First-principles data

compound  symmetry  case  functional  remark  ionization energy [eV]  measured
monoclinic As₂Se₃  -  two-dimensional (2D) nanosheet, 2-layer  PBE+D3  -  5.09  -
AlGa₂PAs₂(100) surface  Imm2  6.0 Å slab  HSE06@PBE  -  5.65  -
wurtzite MgSe  P63mc  (10-10) surface, 18.3 Å film  DFT (PBEsol)  -  6.23  -
H₂NiO₂  P3̄m1  two-dimensional (2D) nanosheet, 3-layer  rev-vdW-DF2  -  2.60  -
InGaSe₂  P3̄m1  two-dimensional (2D) nanosheet, 3-layer  r2SCAN+D4  doubtful  5.81  -
GaAlB₂N₄(010) surface  Cm  5.7 Å slab  DFT (PBE)  -  5.35  -
CaAl2Si2-type BaCd2As2  P-3m1  (10-11) surface, 10.4 Å film  DFT (PBEsol)  -  4.39  -
SnSiO₄(010) surface  P2₁/c  9.1 Å slab  DFT (PBEsol)  -  7.81  -
quartz (SiO₂)  P3₂21  (0001) slab, 10.9 Å slab  DFT (LDA)  -  8.37  SiO2 (amorphous): ionisation energy 9.4 eV
Hg₂Zn₃S₅  -  thin (112̄0)-oriented layer, roughly 8 angstroms thick, using the ordered phase's crystallographic axes, outermost sulfur atoms replaced by selenium  PBE0@PBE  -  6.79  -
Mg₂Cd₂HgTeSe₄(100) surface  C2  9.7 Å slab  optB88-vdW  -  5.98  -
MgZnSe₂  -  thin (112̄0)-oriented layer, t_film ≈ 8 Å, surface ∥ parent {110}_cubic, outermost Se → O  DFT (PBEsol)  -  5.43  -
SnS  Pnma  (010) surface, 8.1 Å film  DFT (PBEsol)  -  5.13  SnS (Pnma): ionisation energy 4.71 eV (single crystal, 300 K, XPS)
rock-salt PbTe(001) surface  Fm3̄m  9.8 Å slab  RPBE  -  4.49  PbTe (Fm-3m): ionisation energy 5 eV (photoemission threshold)
InGaSeTe  Cm  two-dimensional (2D) nanosheet, 3-layer  PBE+D3(BJ)  doubtful  4.99  -
Pb5S4Te  C2/m  (100) surface, 12.4 Å film  PBE0@PBE  -  5.32  -